Calculated properties

1. UIrSb (#216): BEEF-vdW ΔH_f -0.5 eV per atom
2. Ti2WAl3 (Cmmm): DFT-PBEsol ΔH_f -0.3 eV per atom
3. Sr2SO (#51): DFT-PBEsol ΔH_f -2.3 eV per atom
4. Pd2Fe3Co2 (#44): MACE-MPA-0 (machine-learned potential) ΔH_f 0.0 eV per atom